Calculated properties

clean monoclinic HfO$_{2}$(001), ordered monolayer of the thiol C12H10S (R-SH → RS* + H*, R = biphenyl-4-yl, H* on a surface anion), molecules packed at 2.53 per nm², 2 to a cell by rev-vdW-DF2 (remark: includes a rearrangement of the surface) → number of adsorbate–surface bonds averaged over the molecules 1 per molecule, average distance from the adsorbate's S to the surface Hf atoms it is bonded to 2.54 angstrom